First-principles data

Calculations on ordered Cs<sub>0.5</sub>Rb<sub>0.5</sub>Na<sub>2</sub>As<sub>0.25</sub>P<sub>0.75</sub> (Fmm2) with DFT (PBEsol) yield a ΔE<sub>f</sub> of -0.30 eV atom⁻¹.